DFT results

Q: What does r2SCAN meta-GGA give for RbKPdBr4 in Pmmm (+1.12% shear strain between [001] and [100])?
A: The computed band-gap energy is 1.5 eV.